[optB88-vdW//rev-vdW-DF2] the reaction RhCl(CO)2* → Rh(CO)2* + Cl* on Rh(111) precovered with 6.0 CH3 per nm², 1.01 nm² cell (remark: the same calculation in rev-vdW-DF2 missed its lab check on clean surfaces' barriers; the layer rearranges into a higher form than its reference, and a lower one may exist; the search may have missed a lower arrangement of the layer; any barrier to entering the layer is left out): energy of the transition state relative to the gas-phase reactant = -2.76 eV
[optB88-vdW//rev-vdW-DF2] the reaction HCl* → Cl* + H* on Mo(321) precovered with 7.2 Cl per nm², 1.11 nm² cell (remark: the same calculation in rev-vdW-DF2 missed its lab check on clean surfaces' barriers; the saddle has no imaginary mode on a rigid slab; any barrier to entering the layer is left out; the saddle is mainly another motion than the bond's breaking): energy of the transition state relative to the gas-phase reactant = -0.27 eV
[r²SCAN+rVV10//rev-vdW-DF2] surface reaction CH3CH2I_ads → CH2CH2I_ads + H_ads on Ru(0001) with 2.9 × 10¹⁴ cm⁻² of preadsorbed PF3, 1.02 nm² cell (remark: the same calculation in rev-vdW-DF2 missed its lab check on clean surfaces' barriers; any barrier to entering the layer is left out): energy of the transition state relative to the gas-phase reactant = -0.85 eV
[RPBE//rev-vdW-DF2] surface reaction HCOOH_ads → HCOO_ads + H_ads on Ir(111) with 2.9 × 10¹⁴ cm⁻² of preadsorbed PF3, 1.03 nm² cell (remark: any barrier to entering the layer is left out): energy of the transition state relative to the gas-phase reactant = 0.50 eV